pristine copper (111) substrate, surface Cu atom (bonded to 9 Cu, and to P of the adsorbate; 0.1 Å above the adsorbate-free surface's top heavy atom) beside intact adsorbed PCl3, surface coverage 1.14 nm⁻²; RPBE ΔSCF on r2SCAN+rVV10 geometries (remark: its lab check passed, but had no case like this; at best metastable, as a reacted form is lower); Cu 2p3/2 core-level binding energy relative to E_F (calibrated against one experimental peak): 933.30 eV; Cu 2p3/2 binding energy shift relative to the substrate peak: 0.49 eV